First-principles data

1. GdSn3 in Pm-3m, (110) surface: r2SCAN E$_{vac}$ − E$_F$ 4.08 eV
2. smithsonite (ZnCO$_3$), (10$\bar{1}$7) slab: r2SCAN surface energy per unit area 0.62 J m-2